Simulation summary

compound	case	theory	largest C-Fe-P angle [degrees]
gaseous Fe(CO)4(PMe3)	name: tetracarbonyl(trimethylphosphine)iron	ωB97X-D3(BJ)	180